r²SCAN+rVV10 run on SiO2(101) (α-cristobalite, 4.9 Cl/nm²), etch step (*O)3SiCl + HF(g) + H2O(g) → (*O)2SiClF + *OH + H2O(g) (HF breaking the Si-O back bond, with H2O as the proton's relay), 1.63 nm² supercell finished: product Si-F bond length (new bond) = 1.59 Å, product O-H bond length (new bond) = 0.96 Å